Simulation summary

Formula  Space group  Functional  Remark  Mixing energy relative to ZrPt₂Si₂ and ZrPd₂Si₂ in the I4/mmm structure [meV/atom]
Zr2PdPt3Si4  C222  LDA  doubtful: it includes the strain energy of another functional's geometry  -8.568